DFT-LDA predicts that a (0 1 0) slab of Ga2 Ge1 O7 Si1 in Cm (t<sub>film</sub> = 4.1 Å) has a valence band maximum below the vacuum level of 6.51 eV. PBEsol+D3(BJ) predicts that a (11-20) slab of ordered Mg<sub>0.25</sub>Zn<sub>0.75</sub>O in P3m1 (t<sub>film</sub> = 8.2 Å) has a valence band maximum below the vacuum level of 5.85 eV. r2SCAN meta-GGA gives a (1 1 1) slab of Cs<sub>2</sub>GeCl<sub>6</sub> (cesium hexachlorogermanate) in Fm-3m (t<sub>film</sub> = 17.7 Å) a valence band maximum below the vacuum level of 6.87 eV. r2SCAN meta-GGA predicts that a sheet of C in R-3m (2 layers) (remark: doubtful: the k-points may have missed a band edge, or a crossing of bands) has a valence band maximum below the vacuum level of 4.33 eV. Experiment gives C (graphene, P6/mmm) an ionisation energy of 4.6 eV (monolayer). HSE06@PBE gives a (1 1 0) slab of rock salt magnesium oxide (t<sub>film</sub> = 8.9 Å) a valence band maximum below the vacuum level of 5.99 eV. In experiments on MgO (Fm-3m), the ionisation energy is 9.1 eV (UPS). r2SCAN meta-GGA gives a (11-20) slab of indium gallium aluminum antimonide InGa<sub>2</sub>AlSb<sub>4</sub> in R3m (t<sub>film</sub> = 11.0 Å) a valence band maximum below the vacuum level of 4.81 eV. DFT (PBEsol) predicts that a (10-10) slab of wurtzite beryllium oxide in P6<sub>3</sub>mc (t<sub>film</sub> = 18.7 Å) has a valence band maximum below the vacuum level of 7.13 eV. DFT-LDA predicts that a 2D sheet of Bi1 In1 Sb2 Te6 in Cm (1L nanosheet) (remark: doubtful) has a valence band maximum below the vacuum level of 5.00 eV. DFT (PBE) gives a (1 0 0) slab of magnesium cadmium zinc oxide MgCd<sub>2</sub>Zn<sub>3</sub>O<sub>6</sub> in C2 (t<sub>film</sub> = 15.2 Å) a valence band maximum below the vacuum level of 5.72 eV. PBE+D3(BJ) predicts that a 2D sheet of Br1 P1 Pt1 in P3m1 (5-layer slab) (remark: doubtful) has a valence band maximum below the vacuum level of 4.95 eV. DFT (PBE) gives a neutral S-on-Se antisite in a sheet of Ga2SeS (32-atom cell) a valence band maximum below the vacuum level of 6.05 eV. HSE06@PBE predicts that a 2D sheet of PtO<sub>2</sub> (platinum dioxide) in P6<sub>3</sub>mc (2-layer slab) has a valence band maximum below the vacuum level of 8.12 eV.